DFT results

When an O atom (bonded to 2 Ga and 1 Zn at 1.81 to 1.99 Å) in Ga-Zn-O in the amorphous phase (Ga:Zn at. ratio 5:1) (melt-quench model no. 2, without defects) is calculated with r2SCAN with semicore states (remark: such values missed their lab check; a learned potential made the glass), the C_Q (e²qQ/h) of ¹⁷O is 5.62 MHz.

We ran transition-state theory on optB88-vdW//r2SCAN+rVV10 on bis(acetylacetonato)dicarbonylruthenium adsorbed on a full inhibitor layer of (dimethylamino)trimethylsilane (bound by SiMe3(NMe2) + H* → SiC3H9* + C2H7N; 2.8 per nm²) on a-SiO<sub>2</sub> (4.1 OH/nm²) (1.45 nm² supercell) (remark: not checked against measurements; one patch of a glass that a learned potential made; the slab has a lower form; with estimated vibrations) and found that its Arrhenius E<sub>a</sub> for molecular desorption at 250 °C is 1.05 eV, its lg(k<sub>des</sub>/s⁻¹), molecular desorption, T = 150 °C is 6.2, its lg(k<sub>des</sub>/s⁻¹), molecular desorption, T = 250 °C is 8.6 and its lg(k<sub>des</sub>/s⁻¹), molecular desorption, T = 350 °C is 10.2.

We ran r2SCAN on HSE06 geometries on a vacancy of Si in 4H-SiC in P63mc (4H polytype, charge -3, spin 1/2, on the quasi-cubic site of Si, about Cs symmetry, nucleus: C with 4 Si at 1.88 to 1.90 Å, 2.99 Å from the atom with the most spin, mean of 2 alike) and found that its N↑ − N↓ in the atom's Voronoi cell is 0.009 electrons.

We ran r2SCAN-D4//ωB97X-D3(BJ) on the gas-phase dissociative electron attachment e⁻ + Co(SiH3) → Co⁻ + SiH3 (remark: not checked against measurements) and found that its thermochemical threshold at 0 K is 1.50 eV.

When manganese replacing gallium in monoclinic InGaZnO<sub>4</sub> (IGZO) in P2/m (Ga and Zn ordered in rows, charge +2, spin 1, about Cs symmetry, nucleus: Mn with 5 O at 1.67 to 2.09 Å, part of the defect and with the most spin) is calculated with r2SCAN on HSE06 geometries (remark: not checked against measurements), the nuclear quadrupole coupling constant of ⁵⁵Mn is -42.0 MHz.

When gaseous MoO(OH) (name: hydroxooxomolybdenum) is calculated with ωB97X-D3(BJ), the shortest Mo–O bond length (central atom to ligand) is 1.672 Å, the max. central atom-ligand distance d(Mo-O) is 1.892 Å and the ∠O–Mo–O is 142 degrees.

We ran B2GP-PLYP-D3(BJ)//ωB97X-D3(BJ) on the gas-phase dissociation MoCl4(NH2) → MoCl4 + NH2 (remark: not checked against measurements) and found that its bond dissociation energy D_0 is 2.30 eV.

We ran scalar-relativistic r2SCAN on a pair of neutral H and Rb atoms in vacuum (most stable electronic state found) and found that its HOMO eigenvalue at an interatomic distance of 0.05 Å is -3.55 eV, its HOMO eigenvalue at an interatomic distance of 0.07 Å is -3.55 eV, its HOMO eigenvalue at an interatomic distance of 0.1 Å is -3.54 eV, its HOMO eigenvalue at an interatomic distance of 0.125 Å is -3.53 eV, its HOMO eigenvalue at an interatomic distance of 0.15 Å is -3.51 eV and its HOMO eigenvalue at an interatomic distance of 0.2 Å is -3.51 eV.

When zinc in an interstitial position in zinc-blende SiGe (ordered alloy, lowest-energy configuration for each charge state) is calculated with r2SCAN meta-GGA (remark: not checked against measurements), the trap level E<sub>t</sub> − E<sub>v</sub> (+/0) is 0.24 eV, the shift per unit pressure of the (+1/0) defect level measured from the valence band edge, E<sub>T</sub> − E<sub>V</sub> is -1 meV/GPa and the pressure coefficient of the energy separation from the (+1/0) level up to the CBM is -17 meV/GPa.

When the Ni(CO)<sub>3</sub> adsorbate on the Ni/Si-terminated NiSi(111) facet is calculated with rev-vdW-DF2 (remark: some starts fell apart, so it may be short-lived), the shortest Ni-Si distance (adsorbate Ni, surface Si) is 2.35 Å, the shortest bond from adsorbate Ni to surface Ni is 2.52 Å, the shortest C-Si distance (adsorbate C, surface Si) is 2.01 Å, the shortest C-Ni distance (adsorbate C, surface Ni) is 1.85 Å, the d<sub>max</sub>(Ni-C) within the adsorbate is 2.10 Å and the d<sub>max</sub>(C-O) within the adsorbate is 1.18 Å.

When the V_Si–S complex in orthorhombic TiSi<sub>2</sub> (titanium disilicide) in Fddd (S coordinated by 5 Ti and 7 Si) is calculated with r2SCAN meta-GGA, the shortest sulfur-titanium distance is 2.48 Å, the shortest sulfur-silicon distance is 2.64 Å and the S–vacancy distance (vacancy on the nearest ideal Si site) is 0.03 Å.

We ran r2SCAN meta-GGA on the lanthanum–hydrogen complex (La<sub>Al</sub>–H<sub>i</sub>) in alpha-aluminum oxide (charge +1, C1 symmetry, atom: the defect's H, with 1 O as neighbours) and found that its largest eigenvalue of the on-site force-constant matrix (all other atoms held fixed) is 39.7 eV/Å², its on-site force constant along the intermediate principal axis (all other atoms fixed) is 5.20 eV/Å², its self-force constant along the softest principal axis with the rest of the lattice frozen is 1.65 eV/Å² and its H − D isotopic difference in harmonic zero-point vibrational energy (ZPVE) is 90 meV.

When a surface O atom (bonded to 3 Hf, and to Hf of the adsorbate; 1.2 Å below the adsorbate-free surface's top heavy atom) beside the adsorbed product of the step O-Hf(C5H5)(NMe2)2* + O3 → O-Hf(NMe2)2(C5H5O3)* (earlier: HfCp(NMe2)3 binds at O-H and loses NMe2 as HNMe2) on OH-terminated m-HfO<sub>2</sub>(-111) (terminal OH: 2.3 nm⁻², bridging OH: 2.3 nm⁻²) (surface coverage 0.76 nm⁻²) is calculated with HSE06 ΔSCF on r2SCAN+rVV10 geometries (remark: its lab check passed, but had no case like this; the product may have lower forms), the O 1s core-level binding energy (CLBE, from the surface's pre-adsorption vacuum level, aligned to one measured peak) is 535.24 eV and the O 1s core-level shift with respect to the substrate line is 0.05 eV.

We ran PBEsol (partly with r2SCAN force constants) + T-matrix and Boltzmann transport on gold replacing aluminum in wurtzite aluminum nitride (defect conc. 1E20/cm3, q = +1, 3 unpaired e⁻, excl. free-carrier scattering) (remark: the same calculation in r2SCAN missed its lab check on dopants that give free carriers; the defect's scattering is probably a little low; leaves out scattering by the defect's spin or reorientation; from a small supercell, whose images affect the defect strongly) and found that its average phonon-defect scattering rate at 2 THz due to force-constant changes only is 0.63 ns⁻¹, its average phonon-defect scattering rate at 3 THz due to force-constant changes only is 4.2 ns⁻¹, its average phonon-defect scattering rate at 4 THz due to force-constant changes only is 28 ns⁻¹, its average phonon-defect scattering rate at 6 THz due to force-constant changes only is 130 ns⁻¹, its average phonon-defect scattering rate at 8 THz due to force-constant changes only is 100 ns⁻¹ and its average phonon-defect scattering rate at 12 THz due to force-constant changes only is 84 ns⁻¹.

We ran r2SCAN+rVV10 on a single Mo adatom on Mo(110) under 1.5% biaxial compressive strain and found that its distance to the closest Mo atom at the energetically most favorable site is 2.40 Å, its h<sub>ad</sub> at the global-minimum site (zero at the clean surface's outermost atom) is 1.84 Å, its Bader charge at the preferred adsorption site is -0.09 e and its absolute Hirshfeld spin moment of the adatom at its most stable site is 0.00 Bohr magnetons.

We ran RPBE ΔSCF on r2SCAN+rVV10 geometries on a surface Ru atom (bonded to H and 9 Ru, and to O of the adsorbate; level with the adsorbate-free surface's top heavy atom) beside intact adsorbed O3 on Ru(0001) with 1 ML of H in fcc sites (surface coverage 0.99 nm⁻²) (remark: at best metastable, as a reacted form is lower; a bond of the surface opens) and found that its Fermi-referenced Ru 3d5/2 XPS binding energy calibrated to a single measured peak is 280.08 eV and its Ru 3d5/2 core-level shift with respect to the substrate line is 0.08 eV.